Calculated properties

According to r2SCAN+U, WO2 (space group P21/c) has a ρ_calc of 9.97 g cm⁻³ and an energy relative to competing phases of 153 meV atom⁻¹. As measured, WO2 (P21/c) has a density of 10.82 g/cm³ (monoclinic, X-ray density).
According to r²SCAN, ErSi (space group Cmcm) has a bulk modulus K of 100 GPa.
According to r²SCAN, GeLi₂Se₃ (space group Cmc2₁) has a cell volume per atom of 23.9 Å³/atom.
According to r²SCAN, the Al₁₈GeMgMo₉Zn₇(1 0 0) surface (space group P1) has a ΔE_ads(OH) at the r²SCAN level of -1.45 eV, a ΔE_ads(N₂) at the r²SCAN level of -1.18 eV and an OH adsorption energy minus N₂ adsorption energy with the r2SCAN meta-GGA functional of -0.26 eV.
At the r²SCAN level, the Ba₃F₅LiTe(1 0 4) surface (space group P4/nmm) shows an ionisation energy I at the semilocal level of 4.06 eV and an EA (semi-local DFT) of 0.91 eV.
At the r2SCAN+rVV10 level, Na3SbTe3 (space group P213) shows an enthalpy of formation of -0.77 eV atom⁻¹.
At the r²SCAN level, the O₇Sc₅(2 0 -3) surface (space group C2/m) shows a surface energy per unit area of 1.27 J/m^2.
According to PBE0, AgO₃₂Sr₂₃Zr₄ (space group Cmmm) (remark: the magnetic order is undecided) has a site magnetic moment (max.) of 0.36 μ_B and a net magnetization of 0.01 T.
According to r2SCAN+rVV10, the Ni3Sn-type InNi₃(10-10) surface has a surface energy per unit area of 1.71 J/m^2.
At the HSE06+D3 level, Li₂Ca₅(CO₃)₆·2H₂O (space group P2₁/c) shows a cell volume per atom of 10.8 Å³/atom.
According to r²SCAN, Ag₄Ga₄Mg₇PbSe₁₆ (space group P-4) has a calculated band gap in the presence of spin-orbit coupling of 0.99 eV.
At the revTPSS level, KMo₅S₈Se₂ (space group P-1) shows an enthalpy of formation of -0.83 eV atom⁻¹.
At the r²SCAN level, 6H-BaGeO₃ shows a total magnetic moment per atom of 0.00 Bohr magnetons per atom.
According to HSE06, Al₂CoO₆V (space group R3) has a calculated band-gap energy of 2.90 eV.
At the the Wannier-Mott model (on r2SCAN's masses and permittivity) level, Ga₂GeP₄Zn (space group I-42m) (remark: by the Wannier-Mott model) shows a calculated binding energy of the exciton associated with the optical gap of 0.02 eV.
According to r2SCAN+rVV10, Bi₂C₂K₄O₁₃Si₂ (space group R-3m) has a cell volume per atom of 15.4 Å³/atom.